melt-quenched amorphous InGaZnO4 (quench rate 270 K/ps), O atom (bonded to 1 In, 1 Ga and 2 Zn at 1.84 to 2.18 Å), quenched sample no. 4, free of defects / r²SCAN with semicore states (remark: such values missed their lab check; a learned potential made the glass; the sign means little, as η is near 1) / nuclear quadrupole coupling constant C_Q of ¹⁷O 2.51 MHz
amorphous indium-gallium oxide (1:1 In:Ga), O atom (bonded to 4 In; 3.21 Å from the defect) at interstitial H (charge -1; as H on metal; nearest metals Ga at 1.7 Å, Ga at 2.2 Å, In at 2.3 Å, In at 2.9 Å and Ga at 3.1 Å) / r²SCAN (remark: such values missed their lab check; a learned potential made the glass; usually not the lowest form at this charge; includes a lasting rearrangement of the glass) / nuclear quadrupole coupling constant C_Q of ¹⁷O 1.39 MHz / asymmetry parameter η of the electric field gradient tensor 0.66
amorphous 1:3:2 indium-gallium-zinc oxide, O atom (bonded to 4 Zn; 2.38 Å from the defect) at an O vacancy holding two H (charge 0; as two H on metals; the missing O was bonded to 1 In, 1 Ga and 2 Zn; nearest metals Zn at 1.7 Å, Ga at 1.9 Å, Zn at 2.3 Å, In at 2.4 Å and Zn at 3.5 Å) / HSE06 on r²SCAN geometries (remark: such values missed their lab check; a learned potential made the glass) / nuclear quadrupole coupling constant C_Q of ¹⁷O 2.85 MHz
amorphous In-Ga-Zn oxide (In:Ga:Zn = 1:1:2), O atom (bonded to 2 In and 1 Ga at 1.82 to 2.15 Å), defect-free, quenched sample 1 / LAK on r²SCAN geometries (remark: such values missed their lab check; a learned potential made the glass) / nuclear quadrupole coupling constant C_Q of ¹⁷O 4.64 MHz